SiCl4 adsorbed on the CH3-precovered Si-terminated NiSi2(111) surface (3.5 CH3/nm²), periodic surface cell of 1.15 square nanometres | rev-vdW-DF2 | net Bader charge on the adsorbate -0.05 e | work function change on adsorption 0.04 eV | highest harmonic wavenumber of the adsorbate 591 cm-1
Si2H6 adsorbed on Ru(0001) precovered with 3.1 Me-amd per nm², 1.59 nm² cell, Me-amd: N,N'-dimethylacetamidinate | rev-vdW-DF2 (remark: an adsorbed state may be short-lived; only a state on top of the layer, and a chemisorbed one may have been missed; it may split as it lands) | net Bader charge on the adsorbate 0.00 e | work function change on adsorption 0.07 eV | highest harmonic wavenumber of the adsorbate 2175 cm-1
SiH4 adsorbed on Ni/Si-terminated NiSi(111) precovered with 1.3 iPr-amd per nm², 1.54 nm² cell, iPr-amd: N,N'-diisopropylacetamidinate | rev-vdW-DF2 (remark: an adsorbed state may be short-lived) | net Bader charge on the adsorbate -0.03 e | work function change on adsorption 0.07 eV | highest harmonic wavenumber of the adsorbate 2176 cm-1
SiMe3Cl adsorbed on a free monolayer of MoSe2, adsorbed without dissociation, 0.66/nm² | r²SCAN+rVV10 | net Bader charge on the adsorbate -0.01 e | vacuum level shift on adsorption -0.28 eV
SiH2I2 adsorbed on Si-terminated CoSi2(111) precovered with 3.4 (EtCp) per nm², 1.49 nm² cell | rev-vdW-DF2 (remark: the layer has a lower arrangement that the search missed) | net Bader charge on the adsorbate 0.01 e | work function change on adsorption 0.25 eV | highest harmonic wavenumber of the adsorbate 2219 cm-1
N(CH3)2 adsorbed on Ru/Si-terminated CsCl-type RuSi(110) precovered with 14.4 Si per nm², 0.97 nm² cell | rev-vdW-DF2 (remark: the surface itself rearranges) | net Bader charge on the adsorbate -0.72 e | work function change on adsorption -0.48 eV | highest harmonic wavenumber of the adsorbate 2992 cm-1
NH2/graphite(0001), adsorbed without dissociation, 0.77/nm² | r²SCAN+rVV10 | net Bader charge on the adsorbate -0.01 e | work function change on adsorption 0.05 eV | magnitude of the adsorbate's Hirshfeld spin moment 0.95 μB
N2H4 adsorption complex on clean Ta(110), adsorbed without dissociation, 0.81/nm² | r²SCAN+rVV10 | net Bader charge on the adsorbate -0.02 e | work function change on adsorption -1.12 eV